Calculated properties

According to r²SCAN, Sc2ZrTa2C4 (R-3m, no. 166) has a density of 8.18 g/cm³, an energy above competing phases of 3 meV/atom, a cohesive energy of 7.50 eV/atom and a states at Fermi level of 0.33 per eV per atom.
At the r²SCAN+U+rVV10 level, ordered W0.6Mo0.4O3 (P21/m, no. 11) shows a magnetic moment of 0.0 μB/atom.
At the r²SCAN+rVV10 level, ReI3 (P21/m) shows a shear modulus of 8 GPa and a Young's modulus of 21 GPa.
According to r²SCAN, Ta2O5 (C2/m, no. 12) has a mean surface energy of the equilibrium shape of 0.92 J/m², a share of the equilibrium shape on its main form of face of 32 %, a flatness of the equilibrium shape of 1.63, an elongation of the equilibrium shape of 1.34, a sphericity of the equilibrium shape of 0.85 and a formation energy of a 5 nm particle of -2.953 eV per atom.